Q: What does HSE give for Si₂Y (space group #191) (+2.4% shear strain between [0001] and [1-100])?
A: The lowest optical phonon at the zone centre (negative if imaginary) is 119.8 cm⁻¹.

Q: What does GGA-PBEsol give for LuO₄W (space group #13) (at 20 GPa)?
A: The lowest optical phonon at the zone centre (negative if imaginary) is 100.5 cm⁻¹.

Q: What does SevenNet-0+D3(BJ) (machine-learned potential) give for BrIPb (space group #166) (at 1 GPa)?
A: The lowest optical phonon at the zone centre (negative if imaginary) is 18.76 cm⁻¹.

Task: estimate the GGA-PBEsol result for AuCuHf (space group #129).
Answer: lowest optical phonon at the zone centre (negative if imaginary) 76.64 cm⁻¹